Calculated properties

PBEsol run on Sn3PbSe2Te2 (Fmm2) finished: heat of formation = -0.4 eV atom⁻¹
MACE-MPA-0 (machine-learned potential) run on monoclinic Zr6C3O2 (C2/m, No. 12) finished: heat of formation = -1.5 eV atom⁻¹
PET-MAD-S 1.6 (machine-learned potential) run on tetragonal intermetallic NbWMo (I4mm, No. 107) finished: heat of formation = -0.1 eV atom⁻¹
PBEsol run on Y4SnSbSe2 (P2/m) finished: heat of formation = -1.4 eV atom⁻¹
LDA run on tetragonal intermetallic MgSc4Ag5 (P4/mmm, No. 123) (remark: doubtful: it includes the strain energy of another functional's geometry) finished: heat of formation = -0.3 eV atom⁻¹
r2SCAN run on monoclinic Ti3SiGe5 (C2, No. 5) finished: heat of formation = -0.4 eV atom⁻¹
OFR2 run on β-Mn-type Mo3Al2C (remark: doubtful: it includes the strain energy of another functional's geometry) finished: heat of formation = -0.2 eV atom⁻¹
PBEsol run on cubic intermetallic TiVRuSn (F-43m, No. 216) finished: heat of formation = -0.3 eV atom⁻¹
r2SCAN run on rhombohedral calcium nickel silicide (Ca3Ni7Si2) (R-3m, No. 166) finished: heat of formation = -0.4 eV atom⁻¹
SevenNet-0 (machine-learned potential) run on Pd3AuCu (C2/c) finished: heat of formation = -0.1 eV atom⁻¹
PET-OMat-S (machine-learned potential) run on tetragonal intermetallic RuZn4Cd2 (I4/mmm, No. 139) finished: heat of formation = 0.0 eV atom⁻¹
HSE06 run on rhombohedral Cs5AuAsP (R3m, No. 160) finished: heat of formation = -0.4 eV atom⁻¹